Computed values

We ran DFT (PBEsol) on a (110) film of AlN (about 11 Å thick) and found that its lattice constant a is 3.103 Å, its lattice constant b is 4.388 Å, its mean distance to the nearest neighbour is 1.856 Å and its height between the outermost atoms is 9.254 Å.